DFT results

Compound; Case; Functional; Remark; Theoretical electronic band gap of the surface slab before the recoil impulse [eV]
initially bare Si(100), with buckled dimers (p(2×2)), then modified (added Cl: 10.2 per nm²); recoil ejection of Si from the surface, kick along the outward normal to the Si atom and not to its ligands, which has 1 Si-Si and 3 Si-Cl bonds to the surface or its ligands and lies 1.03 Å below the highest atom, 1.18 nm² cell at 0 K; r2SCAN meta-GGA; on a coarse k-mesh that may miss the band edges; 1.76
initially bare Ge(100), with buckled dimers (p(2×2)), then modified (added Br: 6.3 per nm²); recoil ejection of GeBr from the surface, kick along the outward normal to the group GeBr as a whole, which has 3 Ge-Ge bonds to the surface and whose Ge lies 2.18 Å below the highest atom, 1.28 nm² cell at 0 K; r2SCAN meta-GGA; on a coarse k-mesh that may miss the band edges; 1.27
monoclinic HfO2(-111), starting from the bare surface, with 2 F put in place of O at 5.3 per nm²; recoil ejection of HfF4 from the surface, HfF4 (bridging ligands included) kicked normal to and out of the surface, 3 Hf-O, 1 Hf-F and 4 F-Hf bonds to the surface, Hf lying 1.86 Å below the top atom, 1.31 nm² lateral cell, 0 K; r2SCAN meta-GGA; on a coarse k-mesh that may miss the band edges; 4.54